LiGdW2O8 (space group P2/c) by r2SCAN meta-GGA -> density-of-states mass of conduction electrons 6.4 m0, effective conduction band density of states (300 K) 4e+20 cm^-3, energy separation to the next conduction band of the same spin 0.02 eV, mh* 3.7 m0, valence-band density-of-states effective mass 4.6 m0, hole effective density of states (Nv) at 300 K 2.5e+20 cm^-3
YAsO₃ (space group #11) by r2SCAN meta-GGA -> density-of-states mass of conduction electrons 1.2 m0, effective conduction band density of states (300 K) 3.4e+19 cm^-3, splitting between the lowest and second-lowest conduction bands 1.04 eV, mh* 1.3 m0, valence-band density-of-states effective mass 3.6 m0, hole effective density of states (Nv) at 300 K 1.7e+20 cm^-3
C₄H₄AgF₄N₂NbO (space group #64) by r²SCAN+rVV10 -> density-of-states mass of conduction electrons 2.3 m0, effective conduction band density of states (300 K) 8.8e+19 cm^-3, splitting between the lowest and second-lowest conduction bands 0.00 eV, mh* 2.0 m0, valence-band density-of-states effective mass 2.0 m0, hole effective density of states (Nv) at 300 K 7.3e+19 cm^-3
C₃H₈N₂S₂ (space group #14) by r²SCAN+rVV10 -> density-of-states mass of conduction electrons 2.2 m0, effective conduction band density of states (300 K) 8e+19 cm^-3, splitting between the lowest and second-lowest conduction bands 0.02 eV, mh* 17 m0, valence-band density-of-states effective mass 20 m0, hole effective density of states (Nv) at 300 K 2.2e+21 cm^-3
La₄O₄Se₃ (space group #38) by r2SCAN meta-GGA -> density-of-states mass of conduction electrons 0.79 m0, effective conduction band density of states (300 K) 1.8e+19 cm^-3, splitting between the lowest and second-lowest conduction bands 1.06 eV, mh* 0.46 m0, valence-band density-of-states effective mass 3.8 m0, hole effective density of states (Nv) at 300 K 1.8e+20 cm^-3
CeZr₂N₄ (space group #166) by r2SCAN meta-GGA -> density-of-states mass of conduction electrons 13 m0, effective conduction band density of states (300 K) 1.1e+21 cm^-3, splitting between the lowest and second-lowest conduction bands 0.15 eV, mh* 0.77 m0, valence-band density-of-states effective mass 0.72 m0, hole effective density of states (Nv) at 300 K 1.5e+19 cm^-3
Y6MgSn2S14 (space group P3) by r2SCAN meta-GGA -> density-of-states mass of conduction electrons 2.9 m0, effective conduction band density of states (300 K) 1.3e+20 cm^-3, splitting between the lowest and second-lowest conduction bands 0.21 eV, mh* 1.9 m0, valence-band density-of-states effective mass 2.6 m0, hole effective density of states (Nv) at 300 K 1.1e+20 cm^-3
C₉H₈CuN₄O₃ (space group #2) by r²SCAN+rVV10 -> density-of-states mass of conduction electrons 13 m0, effective conduction band density of states (300 K) 1.1e+21 cm^-3, energy separation to the next conduction band of the same spin 0.01 eV, energy offset to the CBM of the other spin channel 0.67 eV, mh* 13 m0, valence-band density-of-states effective mass 6.9 m0